Calculated properties

| Crystal | Symmetry | System | Functional | Result |
|---|---|---|---|---|
| AlZnAu2In | P3m1, trigonal | - | r2SCAN | crystal density 10.37 g/cm^3; average nearest-neighbor distance 2.597 angstrom; lattice parameter a 4.424 angstrom; lattice parameter c 5.680 angstrom; ⟨d⟩ from the In site to its 12 NNs 3.012 angstrom |
| IrSr2Ge | Amm2, orthorhombic | - | rSCAN | near-Fermi-level density of states (DOS, window half-width ≈ 0.2 eV) 0.500 states/eV per atom; average Fermi velocity 4.253 10⁵ m/s |
| Ir6RuHf | P4/mmm, tetragonal | - | LDA (VWN) | near-Fermi-level density of states (DOS, window half-width ≈ 0.2 eV) 0.812 states/eV per atom |
| CuV | Pmma, orthorhombic | - | r2SCAN | theoretical E_gap 0.00 eV |
| HgCa2F6 | Immm, orthorhombic | ε_biax = -1.2% in the (001) plane | r2SCAN | distance from fluorine to the furthest atom in its first coordination sphere 2.803 angstrom; lattice strain Δd/d_0 of the (001) planes 1.264 % |
| CSi3 | P-3m1, trigonal | - | r2SCAN | V/N 14.7 A^3/atom |
| HfScYMgO6 | R3, rhombohedral | ε_biax = -2.4% in the (0001) plane | LDA | V/N 11.4 A^3/atom |
| Cd6TeS5 | Cm, monoclinic | - | PET-OMat-S+D3(BJ) (machine-learned potential) | V/N 26.0 A^3/atom |